Calculated properties

| Compound | System | Theory | Result |
|---|---|---|---|
| layered hexagonal (held flat) AlN with Mg on 16.7% of the cation sites and Si on 16.7% of the cation sites | clamped to the wurtzite phase's (0001) plane at +1% biaxial strain, one quasi-random Al32Mg8Si8N48 cell | r2SCAN+rVV10 | effective coordination number around Al 3.7; d_mean(Al), bond length 1.850 Å; effective coordination number around Mg 4.3; d_mean(Mg), bond length 1.986 Å; effective coordination number around Si 3.5; d_mean(Si), bond length 1.737 Å |
| (Mg, W) co-doped layered hexagonal AlN with 25% Mg and 8.33% W on the cation sites, layers held flat | 0 GPa, Al₃₂Mg₁₂W₄N₄₈ quasirandom supercell, single configuration | r2SCAN+rVV10 | effective coordination number around Al 4.4; d_mean(Al), bond length 1.947 Å; effective coordination number around W 4.5; d_mean(W), bond length 1.935 Å; effective coordination number around Mg 4.7; d_mean(Mg), bond length 2.087 Å |